First-principles data

[TM] rhombohedral W2RuCo3 [R-3m], cell parameters taken from Nb2RuCo3: net magnetic moment μ = 0.7 μB/atom
[HSEsol] orthorhombic MnGa2SbO8 [Cmmm], at 20 gigapascals: net magnetic moment μ = 0.2 μB/atom
[rev-vdW-DF2] hexagonal PuGa2 [P6/mmm]: net magnetic moment μ = 1.8 μB/atom
[SOGGA] tetragonal FePt4Ni4 [I4/mmm]: net magnetic moment μ = 0.8 μB/atom